According to r²SCAN, CrV2CN2 in I4/mmm (remark: not the ground state; doubtful) has a formation energy from the elements of -0.8 eV/atom.
According to BLYP, BaSrHfS4 in Cmmm (+1% biaxial strain in the (001) plane, other dimensions held) has a calculated bandgap energy of 0.7 eV.